Formula & Space group & Case & Functional & Result & expt. \\
\hline
Au$_2$Co$_2$Ti$_3$ & I4/mmm, #139 & without spin polarization & r²SCAN & ρ$_{calc}$ 10.62 g cm⁻³; cohesive energy of the solid 4.59 eV per atom; DOS at the Fermi level 1.094 per eV per atom & - \\
δ-gadolinium disilicate & Pnma, #62 & - & r²SCAN+rVV10 & ρ$_{calc}$ 5.57 g cm⁻³; energy above the convex hull of competing phases 12 meV/atom; cohesive energy of the solid 6.96 eV per atom & Gd2Si2O7 (Pna21): density 5.46 g/cm³ (X-ray density) \\
Cs$_{17}$Pr$_{18}$AuS$_{36}$ & Amm2, no. 38 & - & HSEsol & ρ$_{calc}$ 4.58 g cm⁻³; energy above the convex hull of competing phases 21 meV/atom & - \\
CsHf6O2N7 & C2/m & - & r²SCAN+rVV10 & ρ$_{calc}$ 8.21 g cm⁻³; energy above the convex hull of competing phases 53 meV/atom; cohesive energy of the solid 7.15 eV per atom & - \\
Ir$_3$Co$_2$ & R$\bar{3}$m, #166 & - & r²SCAN & ρ$_{calc}$ 17.63 g cm⁻³; energy above the convex hull of competing phases 12 meV/atom; cohesive energy of the solid 6.15 eV per atom; DOS at the Fermi level 0.66 per eV per atom & - \\
molybdenum monocarbide (MoC) & Immm, #71 & - & r²SCAN & ρ$_{calc}$ 8.63 g cm⁻³; energy above the convex hull of competing phases 52 meV/atom; cohesive energy of the solid 6.73 eV per atom; DOS at the Fermi level 0.24 per eV per atom & MoC (hexagonal close-packed): density 8.88 g/cm³ (theoretical density) \\
Co$_3$Th & R$\bar{3}$m, #166 & - & r²SCAN & ρ$_{calc}$ 9.98 g cm⁻³; cohesive energy of the solid 5.10 eV per atom; DOS at the Fermi level 0.632 per eV per atom & - \\
MgCa$_3$Li$_6$P$_2$N$_8$ & Pm, #6 & - & r²SCAN & ρ$_{calc}$ 2.83 g cm⁻³; energy above the convex hull of competing phases 37 meV/atom; cohesive energy of the solid 4.12 eV per atom & - \\
Pt$_3$CuO$_4$ & Pm$\bar{3}$n, #223 & - & r²SCAN & ρ$_{calc}$ 12.82 g cm⁻³; energy above the convex hull of competing phases 146 meV/atom; cohesive energy of the solid 4.48 eV per atom; DOS at the Fermi level 0.44 per eV per atom & - \\
Be$_2$Zn$_2$CdS$_5$ & C2, #5 & - & r²SCAN & ρ$_{calc}$ 3.83 g cm⁻³; energy above the convex hull of competing phases 29 meV/atom; cohesive energy of the solid 3.64 eV per atom & - \\
AlGa$_2$Nb & I$\bar{4}$m2, #119 & - & r²SCAN+rVV10 & ρ$_{calc}$ 6.93 g cm⁻³; energy above the convex hull of competing phases -15 meV/atom; cohesive energy of the solid 4.58 eV per atom; DOS at the Fermi level 0.12 per eV per atom & - \\
Ga$_3$Li$_3$As$_4$O$_{12}$ & I$\bar{4}$3d, #220 & - & r²SCAN & ρ$_{calc}$ 3.56 g cm⁻³; energy above the convex hull of competing phases 69 meV/atom; cohesive energy of the solid 4.42 eV per atom & - \\